Simulation summary

HSE06+D3 gives orthorhombic InZnRbAs2 (Pnma) a net magnetization of 0.00 μB/atom.
DD-r²SCANH with spin-orbit coupling gives orthorhombic AlSbSe3 (Cmc21) a theoretical VBM–CBM gap of 1.93 eV.
r2SCAN meta-GGA gives chalcopyrite AgFeSe2 (I-42d) a net magnetization of 0.00 μB/atom.
Ziman's formula (on r²SCAN's electron-phonon coupling, with PBEsol's spin-orbit correction) predicts that rhombohedral Sn4Pt2Ni (R-3m) (spin-orbit: if heavy) has a r2SCAN phonon-limited temperature coefficient of resistivity α at 300 K with any correction for spin-orbit coupling of 0.347 % per K.
r²SCAN+rVV10 predicts that rhombohedral Pr3Ba2As4Br (R-3m) has a heat of formation of -1.79 eV/atom.
HSE06 hybrid DFT gives BaSnGe (Pnma) a theoretical VBM–CBM gap of 0.78 eV.
r²SCAN+rVV10 predicts that monoclinic Sn2SiS4 (P21) has a bulk modulus B of 25 GPa.
r2SCAN meta-GGA gives the rhombohedral SnMg4BaSb2(10-11) surface (R-3m) a surface energy σ of 0.62 J/m^2.
Meep, on r²SCAN with the gap of HSE06 predicts that MgZnTe2 (I-42d) has an efficiency η of a metalens zone (λ = 633 nm) of 67 %.
r2SCAN meta-GGA gives cubic Sn4Cu4HfLu3 (P-43m) a cell volume per atom of 20.7 Å³ per atom.
strained cells' levels (r²SCAN, without spin-orbit coupling) predicts that ZrAuAl (F-43m) (temperature: 900, bands: hse06, carriers: holes, doping: 19) has a deformation potential constant for holes of 2.4 eV.
DFT (PBEsol) predicts that L21 InPt2Sc has a heat of formation of -0.92 eV/atom.
r²SCAN+rVV10 predicts that Cs3NbTe4 (Pnma) (temperature: 300) has a maximum directional lattice thermal conductivity at 300 K from the Boltzmann transport equation with r2SCAN of 0.19 W/mK, an isotopically pure average lattice thermal conductivity at 300 K (r2SCAN, BTE) of 0.18 W/mK, a four-phonon scattering fraction for heat-carrying modes at 300 K from the Boltzmann transport equation with r2SCAN of 22.2 %, a phonon mean free path at which the normalized cumulative κL reaches 0.5 (BTE with r2SCAN, T = 300 K) of 2.9 nm, a κ_lat along the a axis at 300 K from the phonon Boltzmann equation in r2SCAN of 0.17 W/mK and a lattice thermal cond. κ_latt ∥ b (T = 300 K, r2SCAN, Boltzmann eq.) of 0.19 W/mK.
r²SCAN+rVV10 predicts that orthorhombic silicon(IV) sulfide (Pna21) has a shear modulus G of 25 GPa and a Young's modulus of 61 GPa.
DFT (PBEsol) gives cubic Ag2LiGe (Fm-3m) a bulk modulus B of 81 GPa.
r2SCAN meta-GGA predicts that hexagonal Ni3MgGe2 (P6/mmm) has a net magnetization of 0.00 μB/atom.
r²SCAN+U gives triclinic Ni4CuO5 (P-1) a theoretical minimum direct energy gap of 1.55 eV.
HSE06 hybrid DFT predicts that stannite-type CdCu2SiTe4 has a theoretical minimum direct energy gap of 1.33 eV.
r2SCAN meta-GGA predicts that tetragonal HfKSb (P4/nmm) has a cell volume per atom of 31.3 Å³ per atom.
r²SCAN, for the best-conducting or the mean polarisation gives PdGaO2 (R-3m) a threshold energy for interband transitions to give ε″ = 1 (most conductive or averaged polarisation) of 0.61 eV and an energy of the lowest-lying plasmon mode for the most conducting or the mean polarization of 3.03 eV.
r2SCAN meta-GGA predicts that cubic Pd3Pb2O9 (I23) has a cell volume per atom of 13.6 Å³ per atom.
derived from AMSET without the carriers' screening of phonons (r²SCAN's bands fitted to HSE06's, with spin-orbit coupling), and from the phonons' Boltzmann equation (r²SCAN) predicts that trigonal Sc3Cu2AgSe6 (P31m) (temperature: 300) has a peak n-type ZT at 900 K with the lattice thermal conductivity scaled from 300 K of 1.80.
HSE06 hybrid DFT predicts that orthorhombic Lu2Li2NaCsO5 (Cmcm) has a heat of formation of -2.46 eV/atom.
HSE06 hybrid DFT predicts that rhombohedral trifluorosulfonium tetrafluoroborate (R3m) has a theoretical minimum direct energy gap of 7.87 eV.